Relaxed structures from a DFT study of V on Al's site at the threading edge (a-type) dislocation in AlN (P63mc)

They can include metastable forms and reference structures, such as a clean host or a free molecule. Learned potentials proposed many of the starting structures, and made any amorphous part.

The defect in the dipole's cell (Al339N340V, charge +2), relaxed in r2SCAN:
680
Lattice="26.4386 0 -0.0002 1.6211 26.9622 -0.0001 0 0 9.9566" pbc="T T T"
Al 22.24 16.154 0.015
Al 21.042 19.182 0.026
Al 26.332 19.286 0.007
Al 18.139 19.383 0.01
Al 15.13 19.549 0.001
Al 23.871 21.82 0.03
Al 16.947 22.152 0.007
Al 22.124 24.508 0.003
Al 18.755 24.697 0
Al 20.089 22.055 0.063
N 23.646 18.817 1.523
N 8.999 9.059 1.816
N 18.888 0.217 1.907
N 22.158 0.167 1.905
N 25.442 0.231 1.902
N 2.331 0.391 1.899
N 15.584 0.376 1.905
N 5.664 0.568 1.9
N 12.264 0.564 1.904
N 8.967 0.651 1.903
N 20.549 2.834 1.897
N 23.785 2.83 1.896
N 0.611 2.912 1.896
N 17.301 2.921 1.899
N 3.927 3.074 1.897
N 14.004 3.088 1.901
N 7.293 3.285 1.901
N 10.649 3.297 1.902
N 18.995 5.535 1.892
N 22.177 5.484 1.89
N 25.365 5.512 1.89
N 2.148 5.623 1.894
N 15.788 5.66 1.897
N 5.441 5.835 1.902
N 12.506 5.874 1.905
N 8.988 6.243 1.929
N 20.662 8.199 1.881
N 23.727 8.179 1.879
N 17.623 8.311 1.883
N 26.783 8.258 1.878
N 3.348 8.437 1.875
N 14.64 8.497 1.879
N 6.228 8.725 1.852
N 11.776 8.773 1.853
N 22.207 10.885 1.872
N 25.194 10.921 1.87
N 19.232 10.984 1.876
N 1.706 11.094 1.871
N 16.297 11.181 1.878
N 4.607 11.352 1.867
N 13.394 11.407 1.87
N 7.5 11.614 1.853
N 10.495 11.632 1.853
N 20.751 13.641 1.868
N 23.693 13.578 1.859
N 26.618 13.74 1.865
N 17.848 13.869 1.88
N 3.076 14.007 1.872
N 14.93 14.077 1.878
N 6.002 14.23 1.867
N 8.998 14.315 1.865
N 11.997 14.261 1.869
N 22.241 16.25 1.858
N 25.118 16.342 1.853
N 19.396 16.549 1.881
N 1.539 16.664 1.874
N 16.475 16.756 1.886
N 4.481 16.872 1.874
N 13.518 16.916 1.88
N 7.483 16.983 1.874
N 10.51 16.996 1.876
N 21.043 19.231 1.893
N 26.319 19.303 1.882
N 18.13 19.416 1.891
N 2.848 19.499 1.877
N 5.897 19.623 1.881
N 15.129 19.562 1.891
N 8.983 19.676 1.883
N 12.071 19.654 1.886
N 23.795 21.743 1.95
N 20.283 21.934 1.917
N 27.269 22.003 1.904
N 16.981 22.128 1.912
N 4.127 22.186 1.897
N 7.357 22.295 1.893
N 10.559 22.322 1.894
N 13.756 22.264 1.9
N 22.119 24.466 1.92
N 25.44 24.492 1.912
N 18.785 24.633 1.913
N 2.354 24.679 1.903
N 15.474 24.822 1.907
N 5.673 24.851 1.899
N 12.204 24.941 1.901
N 8.95 24.95 1.899
Al 25.098 18.076 2.447
Al 18.908 2.034 2.479
Al 22.166 1.983 2.478
Al 25.432 2.042 2.476
Al 2.3 2.191 2.476
Al 15.619 2.185 2.479
Al 5.64 2.374 2.476
Al 12.294 2.377 2.478
Al 8.972 2.47 2.477
Al 20.574 4.636 2.477
Al 23.777 4.631 2.476
Al 0.561 4.71 2.476
Al 17.364 4.724 2.478
Al 3.833 4.865 2.478
Al 14.106 4.886 2.479
Al 7.187 5.076 2.5
Al 10.748 5.097 2.496
Al 19.104 7.331 2.479
Al 22.189 7.278 2.477
Al 25.283 7.306 2.477
Al 1.915 7.415 2.478
Al 16.056 7.455 2.481
Al 4.919 7.602 2.48
Al 13.075 7.642 2.482
Al 7.755 7.912 2.484
Al 10.265 7.944 2.49
Al 20.69 9.985 2.477
Al 23.712 9.962 2.475
Al 26.723 10.045 2.474
Al 17.701 10.105 2.478
Al 3.244 10.231 2.473
Al 14.762 10.296 2.476
Al 6.144 10.503 2.468
Al 11.867 10.546 2.47
Al 9.003 10.758 2.467
Al 22.205 12.651 2.475
Al 25.201 12.689 2.472
Al 19.233 12.763 2.478
Al 1.709 12.877 2.471
Al 16.317 12.977 2.477
Al 4.612 13.138 2.47
Al 13.404 13.193 2.474
Al 7.522 13.364 2.472
Al 10.485 13.382 2.474
Al 23.707 15.315 2.479
Al 20.729 15.393 2.484
Al 26.648 15.503 2.473
Al 17.856 15.66 2.482
Al 3.086 15.796 2.473
Al 14.94 15.867 2.48
Al 6.016 16.002 2.474
Al 11.991 16.033 2.477
Al 9.001 16.084 2.475
Al 22.25 17.976 2.45
Al 19.488 18.333 2.491
Al 1.459 18.452 2.479
Al 16.566 18.545 2.487
Al 4.419 18.655 2.475
Al 13.566 18.699 2.48
Al 7.457 18.762 2.474
Al 10.519 18.776 2.476
Al 21.871 20.931 2.474
Al 25.696 21.038 2.469
Al 18.518 21.168 2.507
Al 2.561 21.268 2.472
Al 15.31 21.342 2.485
Al 5.781 21.404 2.474
Al 12.135 21.438 2.478
Al 8.965 21.46 2.475
Al 23.787 23.613 2.478
Al 20.407 23.753 2.501
Al 27.172 23.803 2.477
Al 17.072 23.926 2.489
Al 4.061 23.977 2.476
Al 7.335 24.086 2.476
Al 10.572 24.115 2.478
Al 13.805 24.059 2.482
Al 22.138 26.308 2.482
Al 25.431 26.326 2.478
Al 2.324 26.483 2.477
Al 18.821 26.45 2.485
Al 15.504 26.629 2.481
Al 5.654 26.651 2.476
Al 12.218 26.747 2.478
Al 8.951 26.754 2.476
N 7.722 7.828 4.338
N 10.296 7.846 4.34
N 9.005 10.729 4.325
N 7.531 13.346 4.348
N 10.479 13.363 4.35
N 23.708 15.317 4.346
N 22.266 17.962 4.298
N 25.043 18.114 4.308
N 18.908 2.047 4.39
N 22.165 1.997 4.388
N 25.433 2.064 4.386
N 2.301 2.218 4.386
N 15.621 2.201 4.391
N 5.645 2.402 4.391
N 12.293 2.398 4.394
N 8.973 2.492 4.392
N 20.576 4.646 4.381
N 23.776 4.644 4.379
N 0.557 4.728 4.38
N 17.369 4.734 4.383
N 3.828 4.888 4.384
N 14.114 4.901 4.387
N 7.207 5.112 4.392
N 10.739 5.124 4.394
N 19.111 7.329 4.371
N 22.189 7.282 4.37
N 25.277 7.309 4.368
N 1.901 7.411 4.366
N 16.073 7.443 4.369
N 4.888 7.58 4.359
N 13.11 7.613 4.362
N 20.689 9.98 4.364
N 23.713 9.962 4.362
N 26.726 10.039 4.361
N 17.698 10.091 4.366
N 3.248 10.216 4.361
N 14.761 10.275 4.365
N 6.148 10.477 4.35
N 11.865 10.516 4.351
N 22.204 12.65 4.358
N 25.207 12.687 4.355
N 19.224 12.751 4.363
N 1.718 12.868 4.359
N 16.307 12.957 4.367
N 4.624 13.12 4.358
N 13.394 13.173 4.362
N 20.728 15.385 4.357
N 26.64 15.509 4.353
N 17.85 15.639 4.37
N 3.088 15.78 4.362
N 14.936 15.852 4.371
N 6.02 15.991 4.36
N 11.987 16.022 4.364
N 9.001 16.075 4.36
N 19.49 18.298 4.367
N 1.436 18.437 4.363
N 16.581 18.535 4.382
N 4.407 18.649 4.37
N 13.574 18.694 4.377
N 7.453 18.761 4.37
N 10.521 18.775 4.372
N 21.968 20.841 4.431
N 25.648 21.028 4.405
N 18.588 21.171 4.425
N 2.531 21.275 4.393
N 15.339 21.348 4.398
N 5.769 21.414 4.384
N 12.145 21.447 4.386
N 8.964 21.47 4.382
N 23.795 23.643 4.399
N 20.425 23.725 4.415
N 27.165 23.82 4.395
N 17.088 23.935 4.402
N 4.055 23.997 4.39
N 7.333 24.106 4.387
N 10.575 24.131 4.387
N 13.813 24.073 4.393
N 22.136 26.316 4.399
N 25.435 26.348 4.394
N 2.324 26.51 4.39
N 18.826 26.456 4.399
N 15.507 26.647 4.395
N 5.655 26.678 4.389
N 8.953 26.776 4.389
N 12.219 26.766 4.391
Al 5.432 5.845 4.938
Al 12.519 5.881 4.937
Al 8.993 6.3 4.859
Al 9.002 8.998 4.937
Al 22.162 0.204 4.97
Al 18.884 0.252 4.971
Al 25.454 0.274 4.966
Al 2.341 0.43 4.965
Al 15.576 0.408 4.97
Al 5.67 0.598 4.963
Al 12.258 0.591 4.966
Al 8.967 0.675 4.963
Al 0.617 2.944 4.962
Al 17.298 2.947 4.964
Al 20.549 2.859 4.965
Al 23.789 2.857 4.964
Al 3.931 3.105 4.959
Al 14.002 3.115 4.961
Al 7.295 3.316 4.953
Al 10.647 3.323 4.954
Al 18.999 5.545 4.961
Al 22.178 5.496 4.961
Al 25.364 5.526 4.959
Al 2.142 5.637 4.954
Al 15.797 5.669 4.956
Al 20.662 8.193 4.963
Al 23.727 8.175 4.962
Al 17.624 8.299 4.964
Al 26.783 8.251 4.961
Al 3.345 8.422 4.961
Al 14.645 8.476 4.963
Al 6.234 8.69 4.951
Al 11.771 8.732 4.953
Al 22.205 10.868 4.965
Al 25.202 10.904 4.962
Al 19.221 10.962 4.966
Al 1.72 11.073 4.961
Al 16.283 11.153 4.965
Al 4.626 11.325 4.958
Al 13.38 11.379 4.962
Al 7.516 11.582 4.956
Al 10.485 11.6 4.957
Al 20.736 13.609 4.969
Al 23.698 13.552 4.966
Al 26.636 13.718 4.962
Al 17.824 13.833 4.968
Al 3.102 13.978 4.96
Al 14.91 14.049 4.966
Al 6.022 14.205 4.961
Al 11.982 14.237 4.964
Al 9.001 14.296 4.96
Al 22.234 16.219 4.951
Al 25.121 16.331 4.951
Al 19.368 16.499 4.975
Al 1.563 16.634 4.965
Al 16.457 16.727 4.974
Al 4.497 16.852 4.966
Al 13.505 16.897 4.971
Al 7.489 16.97 4.965
Al 10.506 16.984 4.966
Al 23.599 18.908 5.04
Al 21.014 19.144 4.969
Al 26.329 19.285 4.954
Al 18.131 19.385 4.994
Al 2.849 19.488 4.975
Al 5.899 19.621 4.969
Al 15.127 19.551 4.98
Al 8.983 19.676 4.968
Al 12.068 19.651 4.972
Al 20.309 21.945 5.037
Al 23.894 21.864 4.99
Al 27.293 22.045 4.986
Al 16.981 22.147 4.99
Al 4.134 22.21 4.972
Al 7.36 22.312 4.969
Al 10.559 22.335 4.97
Al 13.754 22.278 4.975
Al 22.125 24.513 4.983
Al 25.464 24.554 4.975
Al 2.37 24.722 4.971
Al 18.778 24.662 4.985
Al 15.466 24.849 4.975
Al 5.682 24.883 4.968
Al 8.953 24.974 4.967
Al 12.2 24.963 4.969
N 6.228 8.726 6.831
N 11.775 8.772 6.831
N 8.999 9.059 6.795
N 22.207 10.885 6.85
N 25.194 10.922 6.848
N 1.705 11.097 6.85
N 4.607 11.352 6.845
N 13.394 11.407 6.848
N 7.5 11.614 6.831
N 10.495 11.632 6.832
N 20.749 13.635 6.847
N 23.694 13.579 6.84
N 26.614 13.75 6.845
N 3.077 14.007 6.85
N 6.002 14.23 6.845
N 8.998 14.315 6.844
N 11.996 14.26 6.848
N 22.238 16.241 6.817
N 25.106 16.375 6.823
N 20.993 19.171 6.844
N 26.347 19.309 6.833
N 18.891 0.218 6.886
N 22.159 0.17 6.884
N 25.444 0.236 6.881
N 2.332 0.392 6.878
N 15.587 0.372 6.884
N 5.665 0.568 6.879
N 12.266 0.563 6.882
N 8.968 0.651 6.881
N 20.549 2.835 6.875
N 23.785 2.832 6.874
N 0.612 2.914 6.874
N 17.301 2.921 6.878
N 3.928 3.074 6.876
N 14.005 3.087 6.879
N 7.293 3.285 6.879
N 10.649 3.296 6.881
N 18.995 5.535 6.871
N 22.177 5.484 6.868
N 25.366 5.513 6.868
N 2.149 5.624 6.872
N 15.788 5.659 6.876
N 5.441 5.835 6.88
N 12.506 5.874 6.883
N 8.988 6.243 6.907
N 20.662 8.199 6.859
N 23.727 8.179 6.858
N 17.622 8.31 6.861
N 26.783 8.259 6.857
N 3.347 8.438 6.854
N 14.64 8.496 6.857
N 19.231 10.982 6.854
N 16.296 11.179 6.857
N 17.844 13.864 6.859
N 14.929 14.076 6.856
N 19.384 16.533 6.865
N 1.542 16.665 6.853
N 16.471 16.753 6.864
N 4.482 16.871 6.852
N 13.516 16.916 6.858
N 7.483 16.983 6.852
N 10.509 16.996 6.854
N 23.588 19.053 6.851
N 18.118 19.409 6.878
N 2.856 19.499 6.861
N 5.899 19.622 6.86
N 15.125 19.56 6.87
N 8.984 19.676 6.861
N 12.069 19.654 6.865
N 23.869 21.805 6.88
N 20.358 21.886 6.935
N 27.274 22.008 6.891
N 16.996 22.122 6.894
N 4.128 22.187 6.876
N 7.358 22.295 6.872
N 10.56 22.322 6.873
N 13.76 22.263 6.879
N 22.131 24.472 6.9
N 25.449 24.509 6.892
N 18.799 24.62 6.897
N 2.356 24.682 6.882
N 15.478 24.819 6.886
N 5.674 24.852 6.877
N 12.205 24.94 6.88
N 8.95 24.95 6.877
Al 22.15 20.734 7.349
Al 6.144 10.503 7.446
Al 11.867 10.546 7.449
Al 9.003 10.758 7.445
Al 25.201 12.691 7.448
Al 1.706 12.883 7.448
Al 4.612 13.138 7.448
Al 23.707 15.324 7.439
Al 26.634 15.522 7.443
Al 22.241 17.962 7.384
Al 25.066 18.135 7.379
Al 1.454 18.454 7.447
Al 25.685 21.027 7.418
Al 18.572 21.166 7.439
Al 2.56 21.268 7.449
Al 18.909 2.034 7.457
Al 22.165 1.985 7.456
Al 25.433 2.044 7.455
Al 2.301 2.192 7.455
Al 15.621 2.183 7.456
Al 5.64 2.374 7.455
Al 12.294 2.376 7.456
Al 8.972 2.47 7.455
Al 20.574 4.637 7.455
Al 23.777 4.632 7.454
Al 0.562 4.711 7.454
Al 17.364 4.724 7.456
Al 3.833 4.866 7.456
Al 14.106 4.885 7.457
Al 7.187 5.076 7.479
Al 10.748 5.097 7.474
Al 19.104 7.331 7.457
Al 22.189 7.279 7.455
Al 25.283 7.307 7.455
Al 1.916 7.415 7.457
Al 16.055 7.455 7.459
Al 4.919 7.603 7.458
Al 13.075 7.642 7.46
Al 7.755 7.912 7.462
Al 10.265 7.944 7.468
Al 20.69 9.984 7.455
Al 23.712 9.963 7.453
Al 26.723 10.046 7.452
Al 17.701 10.104 7.457
Al 3.243 10.232 7.451
Al 14.762 10.295 7.454
Al 22.206 12.651 7.451
Al 19.231 12.76 7.455
Al 16.314 12.974 7.455
Al 13.403 13.192 7.452
Al 7.522 13.364 7.45
Al 10.484 13.381 7.452
Al 20.732 15.389 7.451
Al 17.85 15.653 7.46
Al 3.084 15.795 7.45
Al 14.937 15.866 7.457
Al 6.016 16.002 7.452
Al 11.99 16.033 7.455
Al 9 16.083 7.453
Al 19.478 18.321 7.457
Al 16.562 18.544 7.464
Al 4.421 18.654 7.453
Al 13.565 18.699 7.459
Al 7.458 18.762 7.453
Al 10.519 18.776 7.455
Al 15.319 21.341 7.456
Al 5.781 21.404 7.452
Al 12.137 21.439 7.455
Al 8.966 21.46 7.453
Al 23.799 23.624 7.457
Al 20.432 23.705 7.455
Al 27.172 23.806 7.456
Al 17.082 23.919 7.461
Al 4.061 23.977 7.455
Al 7.335 24.086 7.454
Al 10.572 24.115 7.456
Al 13.807 24.058 7.459
Al 22.138 26.307 7.46
Al 25.435 26.333 7.457
Al 18.828 26.442 7.455
Al 2.325 26.485 7.455
Al 15.507 26.626 7.457
Al 5.654 26.651 7.454
Al 12.218 26.746 7.456
Al 8.951 26.754 7.454
N 19.111 7.329 9.349
N 22.189 7.281 9.348
N 25.277 7.309 9.346
N 1.901 7.41 9.344
N 16.073 7.444 9.347
N 4.888 7.58 9.337
N 13.11 7.614 9.34
N 7.722 7.828 9.317
N 10.296 7.846 9.319
N 20.688 9.98 9.343
N 23.713 9.96 9.34
N 26.727 10.038 9.339
N 17.698 10.091 9.345
N 3.249 10.216 9.338
N 14.761 10.276 9.344
N 6.148 10.477 9.328
N 11.865 10.517 9.33
N 9.005 10.729 9.303
N 22.204 12.647 9.335
N 19.222 12.749 9.341
N 25.21 12.683 9.332
N 1.72 12.866 9.336
N 16.307 12.959 9.346
N 4.625 13.12 9.336
N 13.394 13.173 9.34
N 7.531 13.346 9.327
N 10.48 13.363 9.328
N 23.712 15.309 9.316
N 20.732 15.379 9.332
N 26.639 15.505 9.328
N 3.087 15.78 9.341
N 14.938 15.852 9.349
N 6.02 15.99 9.338
N 11.987 16.021 9.342
N 9.001 16.074 9.338
N 22.286 17.898 9.302
N 25.053 18.081 9.269
N 1.417 18.435 9.345
N 4.403 18.647 9.349
N 7.452 18.761 9.349
N 18.909 2.048 9.368
N 22.165 1.996 9.367
N 25.432 2.062 9.365
N 2.3 2.217 9.365
N 15.619 2.206 9.368
N 5.644 2.401 9.369
N 12.292 2.399 9.372
N 8.973 2.492 9.371
N 20.577 4.647 9.359
N 23.776 4.644 9.357
N 0.557 4.727 9.358
N 17.37 4.735 9.361
N 3.828 4.887 9.362
N 14.113 4.902 9.365
N 7.207 5.112 9.37
N 10.738 5.124 9.372
N 17.857 15.645 9.351
N 19.541 18.316 9.354
N 16.593 18.532 9.362
N 13.577 18.693 9.356
N 10.521 18.774 9.351
N 22.324 20.633 9.355
N 25.625 20.989 9.385
N 18.555 21.171 9.385
N 2.528 21.271 9.371
N 15.329 21.346 9.372
N 5.767 21.413 9.362
N 12.142 21.446 9.363
N 8.963 21.47 9.36
N 23.788 23.615 9.392
N 20.41 23.747 9.384
N 27.159 23.812 9.374
N 17.083 23.938 9.38
N 4.053 23.996 9.368
N 7.333 24.105 9.365
N 10.574 24.131 9.366
N 13.811 24.073 9.371
N 22.135 26.311 9.379
N 25.432 26.342 9.375
N 2.322 26.507 9.369
N 18.822 26.473 9.372
N 15.506 26.65 9.373
N 5.654 26.677 9.368
N 8.953 26.776 9.368
N 12.219 26.766 9.369
Al 8.993 6.3 9.838
V 23.579 19.006 9.793
Al 22.161 0.202 9.947
Al 18.885 0.255 9.949
Al 25.453 0.271 9.945
Al 2.34 0.428 9.943
Al 15.571 0.417 9.947
Al 5.669 0.598 9.941
Al 12.257 0.593 9.944
Al 8.966 0.675 9.941
Al 0.616 2.943 9.94
Al 17.298 2.949 9.942
Al 20.549 2.859 9.943
Al 23.788 2.857 9.942
Al 3.931 3.105 9.937
Al 14 3.117 9.939
Al 7.295 3.316 9.931
Al 10.646 3.324 9.932
Al 18.999 5.545 9.939
Al 22.178 5.496 9.939
Al 25.364 5.525 9.937
Al 2.142 5.637 9.933
Al 15.797 5.669 9.934
Al 5.432 5.845 9.916
Al 12.518 5.882 9.916
Al 20.662 8.192 9.941
Al 23.727 8.174 9.94
Al 26.784 8.25 9.939
Al 17.623 8.299 9.942
Al 3.345 8.421 9.939
Al 14.645 8.477 9.941
Al 6.234 8.69 9.929
Al 11.771 8.732 9.931
Al 9.002 8.998 9.915
Al 22.204 10.865 9.943
Al 25.204 10.901 9.941
Al 19.22 10.96 9.944
Al 1.721 11.071 9.939
Al 16.283 11.154 9.943
Al 4.626 11.324 9.936
Al 13.38 11.379 9.94
Al 7.516 11.582 9.934
Al 10.485 11.6 9.936
Al 23.702 13.54 9.941
Al 20.733 13.601 9.946
Al 26.639 13.712 9.938
Al 17.825 13.835 9.946
Al 3.103 13.977 9.939
Al 14.91 14.049 9.945
Al 6.023 14.205 9.939
Al 11.982 14.237 9.942
Al 9.001 14.296 9.938
Al 25.121 16.299 9.947
Al 1.561 16.629 9.942
Al 4.497 16.85 9.944
Al 13.506 16.896 9.949
Al 7.489 16.97 9.943
Al 10.507 16.984 9.945
Al 2.845 19.485 9.948
Al 5.896 19.62 9.947
Al 8.983 19.675 9.947
Al 4.133 22.208 9.95
Al 7.359 22.311 9.947
Al 10.557 22.335 9.948
Al 2.368 24.719 9.949
Al 5.681 24.882 9.946
Al 8.952 24.973 9.945
Al 12.199 24.964 9.947
Al 19.379 16.501 9.952
Al 16.459 16.725 9.954
Al 12.069 19.65 9.95
Al 27.291 22.037 9.955
Al 13.748 22.278 9.953
Al 25.457 24.543 9.952
Al 15.46 24.854 9.953
